Computed values

Calculations on the initial uptake of tetrakis(dimethylamido)hafnium after the inhibitor acetylacetone (enol) (100 Pa; a layer with a one-molecule gap in each cell wherever it stays) on bare W(110) as against amorphous TiO2 with 4.1 × 10¹⁴ OH/cm² (p_precursor = 10 Pa) with transition-state theory on optB88-vdW//r²SCAN+rVV10 (no better than guessing on published processes) (remark: r2SCAN+rVV10 missed its lab check on sticking probabilities; first steps on ideal surfaces, not a film's selectivity; one patch of a glass that a learned potential made; this approach missed its lab check on selectivity; uptake on W(110) is rough) yield a log10 of the relative uptake rate on W(110) versus TiO2 at 150 °C of -3.6.